Simulation summary

Ga-Zn-O in the amorphous phase (Ga:Zn at. ratio 1:2), O atom (bonded to 1 Ga and 2 Zn at 1.81 to 1.95 Å), pristine structure from quench run 5 by LAK on r2SCAN geometries (remark: such values missed their lab check; a learned potential made the glass) → C_Q(¹⁷O) 3.96 MHz